Calculated properties

We ran GGA-PBE on Al3In (I4/mmm) and found that its density of states within about 0.4 eV of the Fermi level is 0.438 states/eV per atom and its energy of mixing from In and Al in the I4/mmm structure is 162.5 meV/atom.